Within HSE06 + Boltzmann transport with a constant relaxation time, AuTlSb (Pna21) (r2SCAN structure, axes c < a < b) (remark: the same calculation in r2SCAN missed its lab check on Hall coefficients for a constant mean free path; without dispersion, so weakly bound layers or chains may lie too far apart; so anisotropic that a polycrystal's value can lie far from the mean) is found to have an ordinary low-field Hall coefficient R_H for B ∥ a at 295 K (negative for electrons) of 31.9 ×10⁻¹⁰ m³/C, an ordinary R_H at 295 K (H ∥ b, low-field limit, negative if electron-like) of 23.4 ×10⁻¹⁰ m³/C, a 295 K low-field ordinary Hall coefficient (B along c, electrons negative, holes positive) of 23.7 ×10⁻¹⁰ m³/C and a direction-averaged ordinary low-field Hall coefficient R_H at 295 K (negative for electrons) of 26.3 ×10⁻¹⁰ m³/C.
Within PBEsol + Boltzmann transport with a constant relaxation time, the niobium nickel phosphide NbNiP2 (Pnma, no. 62) (relaxed using the r2SCAN functional, b the shortest axis and c the longest) (remark: the same calculation in r2SCAN missed its lab check on Hall coefficients for a constant mean free path) is found to have an ordinary low-field Hall coefficient R_H for B ∥ a at 295 K (negative for electrons) of 13.8 ×10⁻¹⁰ m³/C, an ordinary R_H at 295 K (H ∥ b, low-field limit, negative if electron-like) of 2.17 ×10⁻¹⁰ m³/C, a 295 K low-field ordinary Hall coefficient (B along c, electrons negative, holes positive) of 1.74 ×10⁻¹⁰ m³/C and a direction-averaged ordinary low-field Hall coefficient R_H at 295 K (negative for electrons) of 5.90 ×10⁻¹⁰ m³/C.